Simulation summary

Compound, System, Method, Rh 4d contribution to the orbital from which the electron is removed in vertical ionisation [%], N 2p contribution to the orbital from which the electron is removed in vertical ionisation [%]
gaseous RhCp(NCMe), name: (acetonitrile)(cyclopentadienyl)rhodium, ωB97M-V//ωB97X-D3(BJ), 32, 28